Computed values

We ran r2SCAN+rVV10 on Hf₃Te₂ (space group I4/mmm) and found that its magnetic moment per atom is 0.00 Bohr magnetons per atom.
We ran r2SCAN meta-GGA on Hf₂CSe MAX phase and found that its magnetic moment per atom is 0.00 Bohr magnetons per atom.